With rev-vdW-DF2//r2SCAN+rVV10, we obtain for (cyclopentadienyl)trimethoxohafnium adsorbed on a full inhibitor layer of butanethiol (bound by BuSH + OH* → C4H9S* + H2O; 3.3 per nm²), less one molecule per cell, on amorphous HfO2 with 6.7 OH per nm² (1.19 nm² cell) (remark: not checked against measurements; one patch of a glass that a learned potential made) an E_ads of the molecule (negative = bound) of -1.25 eV.